Computed values

MnO7TeV2 (space group P-1) by r²SCAN+U → Curie temperature 49 K, mean field temperature 191 K, Curie Weiss temperature 111 K, magnon bandwidth 117 meV, spin wave stiffness 13 meV Å², exchange stiffness 0.25 pJ/m